DFT results

PBEsol run on CdS4Sn3 (space group R-3m), on the lattice of CdSn3Se4 (remark: doubtful: the gap is so narrow that the bands may be crossed or inverted) finished: calculated band gap Eg = 0.11 eV
r2SCAN+rVV10 run on GePb3Se4 (space group R-3m) finished: density ρ = 7.001 g cm⁻³, average nearest-neighbor distance ⟨dNN⟩ = 2.668 Å, lattice constant a = 8.093 Å, c lattice constant = 25.34 Å